Calculated properties

## Sr3CaCu2 (P4/mmm)
BEEF-vdW results
atomic volume: 34.6 Å³ per atom

## tetragonal ZrV2N (No. 129)
rSCAN results
calculated Eg: 0.00 eV

## monoclinic ordered Sn0.4Si0.6 (No. 8)
HSE12s results
calculated Eg: 0.33 eV

## AuCd-type MoPt, under +3.6% shear between [010] and [001]
DFT (PBEsol) results
frequency of the lowest Γ-point optical mode (negative values denote imaginary frequencies): 93.08 cm-1

## cubic CaAlF6 (No. 225), uniaxial strain ∥ [111]: -0.75%
DFT (r2SCAN) results
a: 8.070 Å
mass per unit volume: 2.288 g/cm3
mean nearest-neighbour (NN) spacing: 1.848 Å
smallest first-neighbour distance of calcium: 2.244 Å
maximum first-shell bond length around calcium: 2.244 Å
⟨ε⊥⟩: 0.335 %

## tetragonal ordered Mg0.6Zn0.4Se (No. 119)
M05-2X results
calculated Eg: 5.23 eV

## tetragonal Y3Sc2GaN6 (No. 123)
DFT (LDA) results
remark: doubtful: the gap is so narrow that the bands may be crossed or inverted
calculated smallest direct gap: 0.078 eV

## TaTiN (P31m)
MACE-MPA-0 (machine-learned potential) results
atomic volume: 12.9 Å³ per atom

## rhombohedral BaCa2Zn3O3S3 (No. 146)
LC-ωPBE results
G_VRH: 36.23 GPa
E_Hill: 93.61 GPa
highest Γ-point phonon frequency of the simulation cell: 559.4 cm-1
formation energy referenced to the P3m1 phases of BaZnOS and CaZnOS: -6.190 meV/atom
Poisson's ratio (Voigt–Reuss–Hill average): 0.292
longitudinal sound speed in the polycrystalline material: 5.391 km s⁻¹

## orthorhombic InGa6P7 (No. 44)
DFT (r2SCAN) results
atomic volume: 21.0 Å³ per atom

## InB4As2P3 (R3m)
DFT (LDA) results
average DOS within approximately ±0.2 eV of the Fermi level: 0.175 states/eV per atom

## Mn4CN (Fdd2)
PET-OMat-S (machine-learned potential) results
transverse elastic wave velocity in the polycrystal: 3.639 km s⁻¹
Debye temperature ΘD from the average sound velocity: 560.8 K

## Bi2Pd (I4/mmm)
DFT (r2SCAN) results
enthalpy of formation: -0.15 eV/atom

## MgCd2ZnS4 (R3m)
DFT (r2SCAN) results
remark: without LO-TO splitting
highest-frequency Γ mode without LO–TO splitting: 377 cm-1

## SrNiAuZn2 (Cmcm)
DFT (PBEsol) results
enthalpy of formation: -0.32 eV/atom

## Cu2TiSnO6 (Pmm2)
r2SCAN+D3(BJ) results
remark: not the ground state
frequency of the lowest Γ-point optical mode (negative values denote imaginary frequencies): -92.74 cm-1